formula, symmetry, system, method, remark, result
Σ19 (116)[1-10] symmetric tilt grain boundary in rock-salt TiN, -, -, DFT-r2SCAN, -, "min. N-N interatomic distance, d_min 2.82 angstrom; smallest distance between an nitrogen atom and any titanium atom 1.86 angstrom; min. Ti-Ti interatomic distance, d_min 2.85 angstrom"
LuIrSi, Pnma, "r²SCAN geometry, b < a < c setting", r2SCAN with spin–orbit coupling + Boltzmann transport with a constant mean free path, the same calculation in r2SCAN missed its lab check; the mean Hall coefficient's sign depends on the scattering that is assumed, "ordinary low-field Hall coefficient RH for B ∥ a at 295 K (negative for electrons) 4.47 ×10⁻¹⁰ m³/C; ordinary low-field Hall coefficient RH for B ∥ b at 295 K (negative for electrons) 1.35 ×10⁻¹⁰ m³/C; ordinary part of the weak-field Hall coefficient at 295 K for H//c (RH < 0 if electron-like) -12.8 ×10⁻¹⁰ m³/C; orientation-averaged normal Hall coefficient at 295 K (low field, negative for n-type conduction) -2.34 ×10⁻¹⁰ m³/C"
vacuum-separated Hf₀.₅Zr₀.₅O₂ (110) slab containing 7 cation planes and constructed from the tetragonal structure (space group P42/nmc), -, "Miller indices referred to a 3.6 × 3.6 × 5.2 Å cell, alternating Hf and Zr planes, clean surface", one-shot HSE06 on r2SCAN+rVV10 orbitals and geometries, not checked against measurements, "relative energy of the parent bulk polymorph, referenced to bulk monoclinic P21/c 125.9 meV per cation"
"polar orthorhombic (Pca21) Hf0.5Zr0.5O2 with Y on 6.25% of the cation sites, compensating vacancies on 1.56% of the O sites and uncompensated vacancies on 3.12% of the O sites", -, "stress-free, one quasi-random Hf15Zr15Y2O61 cell, uniform polarization reversal through the tetragonal structure", DFT-PBEsol, not checked against measurements, "polarization reversal barrier 42.5 meV per formula unit; ΔE between final and initial polarization states, E_final − E_initial, with dopants kept on their original sites 19.8 meV per formula unit; c-axis spontaneous polarization, half the polarization change on switching 48.9 μC/cm²"
LaRhGe2, Cmcm, "r2SCAN structure, axes c < a < b", PBEsol + Boltzmann transport with a constant mean free path, the same calculation in r2SCAN missed its lab check; so anisotropic that a polycrystal's value can lie far from the mean, Hall carrier concentration nH at 295 K (from the magnitude of the mean RH) 3.13 ×10²² cm⁻³; Hall mobility per nm of mean free path at 295 K 1.36 cm2/V·s
Ti at the Mo(110)/N-terminated wurtzite AlN(0001̄) coincidence interface, -, "Γ = 1/0.84 atoms/nm², 6:5 interface supercell, twisted by 19.5°, AlN lattice strained 1.4% and -0.6%", DFT-r2SCAN, "not checked against measurements; an idealized interface, with no sites tried inside the AlN", "E_seg,min (from a bulk Mo substitutional site, negative if bound) -0.62 eV"
AlN(101̄0) with 1 ML NH₂ atop surface Al and 1 ML H atop surface N (one per site), -, "band of the symmetric N-H stretch of weakly hydrogen-bonded NH2 bonded to Al (3 modes per cell) at the reacting site before the step N-H* + Hf(NEtMe)4 → N-Hf(NEtMe)3* + HNEtMe, cell area 0.9 nm²", r2SCAN+rVV10, not checked against measurements, absolute IR intensity A per cell (E-field perpendicular to the surface) 0.6 km/mol
short-circuited Au(001)/BaTiO₃(001)/Au(001) capacitor with a tetragonal P4mm film, -, "16 cation planes thick, ending in TiO2 below and BaO above, fcc Au strained to fit the film, abrupt single-domain model, polarized toward the top interface, planes counted from the interface that the polarization points away from", r2SCAN+rVV10, not checked against measurements, electronic density of states D(EF) in cation layer 1 0.052 per eV per cation; electronic density of states D(EF) in cation layer 2 0.0036 per eV per cation; electronic density of states D(EF) in cation layer 3 0.0048 per eV per cation; electronic density of states D(EF) in cation layer 4 6e-05 per eV per cation; electronic density of states D(EF) in cation layer 5 0.00032 per eV per cation; electronic density of states D(EF) in cation layer 6 2.1e-06 per eV per cation